| formula | space group | functional | energy of mixing from Nb2As3P and Ta2As3P in the C2/m structure [meV/atom] |
|---|---|---|---|
| NbTa3As6P2 | Cm | DFT (PBE) | 2.940 |